At the PBEsol level, monoclinic Ca₂MgMoO₆ in C2/m shows an optical absorption threshold at 10 per micron of 2.848 eV, a reflectance R at λ = 589 nm of 19.57 %, a 589 nm refractive index of 2.587, a k at 589 nm of 0.000, a 193 nm refractive index of 2.141 and a k at 193 nm of 0.079.

At the N12-SX level, cubic KBaHgSb in P-43m shows an optical absorption threshold at 10 per micron of 1.522 eV, a reflectance R at λ = 589 nm of 49.66 %, a 589 nm refractive index of 4.065, a 193 nm refractive index of 1.377 and a k at 193 nm of 1.829.

According to r2SCAN0, chalcopyrite AgAlSe₂ (+1.6% uniaxial strain along [110], other dimensions held) has an optical absorption threshold at 10 per micron of 4.468 eV, a reflectance R at λ = 589 nm of 16.34 %, a 589 nm refractive index of 2.357, a k at 589 nm of 0.000, a 193 nm refractive index of 2.694 and a k at 193 nm of 1.315. In the lab, unstrained AgAlSe2 (chalcopyrite, I-42d) shows a refractive index of 2.47.

At the SCAN level, Al2Ga2Sb3As in P3m1 shows an optical absorption threshold at 10 per micron of 2.026 eV, a reflectance R at λ = 589 nm of 39.30 %, a 589 nm refractive index of 4.285, a k at 589 nm of 0.553, a 193 nm refractive index of 0.940 and a k at 193 nm of 2.420.

At the HSE06 level, tetragonal AgInSe₂ (+0.8% uniaxial strain along [001]) shows an optical absorption threshold at 10 per micron of 2.550 eV, a reflectance R at λ = 589 nm of 21.61 %, a 589 nm refractive index of 2.701, a k at 589 nm of 0.291, a 193 nm refractive index of 2.264 and a k at 193 nm of 1.518. Experiment gives unstrained AgInSe2 (chalcopyrite, I-42d) a refractive index of 2.62 (at 10600 nm).

At the HSE06 level, monoclinic InB₂NAsP in Pm shows an optical absorption threshold at 10 per micron of 3.055 eV, a reflectance R at λ = 589 nm of 26.39 %, a 589 nm refractive index of 3.111, a k at 589 nm of 0.059, a 193 nm refractive index of 2.903 and a k at 193 nm of 2.478.

According to r2SCAN+D3(BJ), orthorhombic CN₆O in Pnma (at 1 GPa) has an optical absorption threshold at 10 per micron of 3.977 eV, a reflectance R at λ = 589 nm of 11.89 %, a 589 nm refractive index of 2.053, a k at 589 nm of 0.000, a 193 nm refractive index of 2.004 and a k at 193 nm of 0.461.

At the r2SCAN+rVV10 level, tetragonal LaFeO₃ in P4mm shows an optical absorption threshold at 10 per micron of 3.227 eV, a reflectance R at λ = 589 nm of 21.23 %, a 589 nm refractive index of 2.659, a k at 589 nm of 0.338, a 193 nm refractive index of 1.911 and a k at 193 nm of 0.814.

According to HSE06, tetragonal AgBGeS₄ in I-4 has an optical absorption threshold at 10 per micron of 3.429 eV, a reflectance R at λ = 589 nm of 19.23 %, a 589 nm refractive index of 2.562, a k at 589 nm of 0.000, a 193 nm refractive index of 2.472 and a k at 193 nm of 1.613.

According to PBEsol, hexagonal WSi₂ (+1% uniaxial strain along [0001]) has an optical absorption threshold at 10 per micron of 1.178 eV, a reflectance R at λ = 589 nm of 55.23 %, a 589 nm refractive index of 5.201, a k at 589 nm of 2.832, a 193 nm refractive index of 2.307 and a k at 193 nm of 3.667. Experiment gives unstrained WSi2 (C11b, I4/mmm) a refractive index of 1.073 (single crystal, at 193.7 nm, along c, reflectivity and ellipsometry).

According to PBEsol, CsSrBi in P4/nmm (at 3 GPa) has an optical absorption threshold at 10 per micron of 1.817 eV, a reflectance R at λ = 589 nm of 36.56 %, a 589 nm refractive index of 3.871, a k at 589 nm of 0.826, a 193 nm refractive index of 0.921 and a k at 193 nm of 1.243.

According to PBEsol+D3(BJ), orthorhombic Ga₄Al₄P₅As₃ in Pmm2 (at 4 GPa) has an optical absorption threshold at 10 per micron of 2.785 eV, a reflectance R at λ = 589 nm of 32.46 %, a 589 nm refractive index of 3.647, a k at 589 nm of 0.063, a 193 nm refractive index of 1.327 and a k at 193 nm of 2.855.

At the PBEsol level, CsKI2O6 in Pm shows an optical absorption threshold at 10 per micron of 3.176 eV, a reflectance R at λ = 589 nm of 15.35 %, a 589 nm refractive index of 2.288, a k at 589 nm of 0.000, a 193 nm refractive index of 1.879 and a k at 193 nm of 0.736.

According to DD-r2SCANH, orthorhombic CS₂ in Cmce (at 0.5 GPa) has an optical absorption threshold at 10 per micron of 5.431 eV, a reflectance R at λ = 589 nm of 11.72 %, a 589 nm refractive index of 2.042, a k at 589 nm of 0.000, a 193 nm refractive index of 2.471 and a k at 193 nm of 2.836.

According to r2SCAN, tetragonal Ga₄P₃Sb in I-42m has an optical absorption threshold at 10 per micron of 2.371 eV, a reflectance R at λ = 589 nm of 35.44 %, a 589 nm refractive index of 3.935, a k at 589 nm of 0.157, a 193 nm refractive index of 1.395 and a k at 193 nm of 2.749.

At the mTASK level, antifluorite Mg₂Ge in Fm-3m (-1% uniaxial strain along [001]) shows an optical absorption threshold at 10 per micron of 3.194 eV, a reflectance R at λ = 589 nm of 28.86 %, a 589 nm refractive index of 3.321, a k at 589 nm of 0.000, a 193 nm refractive index of 0.999 and a k at 193 nm of 2.602. In experiments on unstrained Mg2Ge (Fm-3m), the refractive index is 3.9 (at 550 nm, approximate value).

According to TASK, monoclinic Al₂SeSCl₂ in Pm (-1.2% uniaxial strain along [010]) has an optical absorption threshold at 10 per micron of 6.266 eV, a reflectance R at λ = 589 nm of 8.984 %, a 589 nm refractive index of 1.856, a k at 589 nm of 0.000, a 193 nm refractive index of 2.545 and a k at 193 nm of 0.175.

At the r2SCAN level, hexagonal PbTe in P6₃/mmc shows an optical absorption threshold at 10 per micron of 1.762 eV, a reflectance R at λ = 589 nm of 58.79 %, a 589 nm refractive index of 6.304, a k at 589 nm of 2.801, a 193 nm refractive index of 0.587 and a k at 193 nm of 1.997. When PbTe (Fm-3m) is measured, the refractive index is 5.48 (at 18520 nm).

According to r2SCAN, orthorhombic Y₂Ga₄ScAlN₈ in Amm2 (-3% uniaxial strain along [001]) has an optical absorption threshold at 10 per micron of 3.517 eV, a reflectance R at λ = 589 nm of 20.63 %, a 589 nm refractive index of 2.664, a k at 589 nm of 0.004, a 193 nm refractive index of 2.333 and a k at 193 nm of 1.797.

At the r2SCAN level, monoclinic Mg₂CdO₃ in P2/m shows an optical absorption threshold at 10 per micron of 3.940 eV, a reflectance R at λ = 589 nm of 10.52 %, a 589 nm refractive index of 1.960, a k at 589 nm of 0.000, a 193 nm refractive index of 2.013 and a k at 193 nm of 0.670.

According to TASK, triclinic Cu₂InAlSSe₃ in P1 has an optical absorption threshold at 10 per micron of 2.330 eV, a reflectance R at λ = 589 nm of 23.44 %, a 589 nm refractive index of 2.864, a k at 589 nm of 0.184, a 193 nm refractive index of 2.152 and a k at 193 nm of 1.157.

At the DD-RSH-CAM level, BiF3 in Cmcm shows an optical absorption threshold at 10 per micron of 8.682 eV, a reflectance R at λ = 589 nm of 6.846 %, a 589 nm refractive index of 1.709, a k at 589 nm of 0.000, a 193 nm refractive index of 1.915 and a k at 193 nm of 0.000. In the lab, BiF3 (phase not stated) shows a refractive index of 1.74 (at 589 nm).

According to ωB97X, tetragonal Cs₅AuO₂Te in P4/mmm (+1.5% uniaxial strain along [001]) has an optical absorption threshold at 10 per micron of 7.356 eV, a reflectance R at λ = 589 nm of 5.872 %, a 589 nm refractive index of 1.640, a k at 589 nm of 0.000, a 193 nm refractive index of 1.899 and a k at 193 nm of 0.002.

At the MS0 level, WSBr4 in P-1 shows an optical absorption threshold at 10 per micron of 1.690 eV, a reflectance R at λ = 589 nm of 27.74 %, a 589 nm refractive index of 2.714, a k at 589 nm of 1.109, a 193 nm refractive index of 1.910 and a k at 193 nm of 0.792.

At the PBEsol level, rhombohedral CsIF₆ in R-3m (remark: doubtful: two programs disagree under PBEsol) shows an optical absorption threshold at 10 per micron of 3.898 eV, a 193 nm refractive index of 1.507 and a k at 193 nm of 0.582.

According to rSCAN, Ba2GeS3 in C2/c has an optical absorption threshold at 10 per micron of 3.030 eV, a reflectance R at λ = 589 nm of 22.14 %, a 589 nm refractive index of 2.777, a k at 589 nm of 0.000 and a k at 193 nm of 1.271.

At the r2SCAN level, rhombohedral MgPb₃S₃Se in R3m (+4.5% biaxial strain in the (0001) plane) shows an optical absorption threshold at 10 per micron of 2.226 eV, a reflectance R at λ = 589 nm of 38.83 %, a 589 nm refractive index of 4.277, a 193 nm refractive index of 1.081 and a k at 193 nm of 1.568.

At the PBEsol level, Cu2CdSiSe4 in Pmn21 shows an optical absorption threshold at 10 per micron of 2.052 eV, a reflectance R at λ = 589 nm of 33.15 %, a 589 nm refractive index of 3.632, a k at 589 nm of 0.525, a 193 nm refractive index of 1.902 and a k at 193 nm of 1.971.

At the DD-RSH-CAM level, orthorhombic Mg₃TeSe₂ in Immm shows an optical absorption threshold at 10 per micron of 3.918 eV, a reflectance R at λ = 589 nm of 20.84 %, a 589 nm refractive index of 2.680, a k at 589 nm of 0.011, a 193 nm refractive index of 2.351 and a k at 193 nm of 1.997.

At the HSE06 level, monoclinic Pb₂BiNbO₆ in C2/m shows an optical absorption threshold at 10 per micron of 3.814 eV, a reflectance R at λ = 589 nm of 18.83 %, a 589 nm refractive index of 2.533, a k at 589 nm of 0.000, a 193 nm refractive index of 2.311 and a k at 193 nm of 1.648.

According to evGW@r2SCAN, rhombohedral Sc₆TeO₁₂ in R-3 (at 12 GPa) has an optical absorption threshold at 10 per micron of 7.814 eV, a reflectance R at λ = 589 nm of 9.908 %, a 589 nm refractive index of 1.919, a k at 589 nm of 0.000, a 193 nm refractive index of 2.213 and a k at 193 nm of 0.000.

According to r2SCAN, rhombohedral KInC₂O₆ in R-3 has an optical absorption threshold at 10 per micron of 5.261 eV, a reflectance R at λ = 589 nm of 6.254 %, a 589 nm refractive index of 1.667, a k at 589 nm of 0.000, a 193 nm refractive index of 1.843 and a k at 193 nm of 0.330.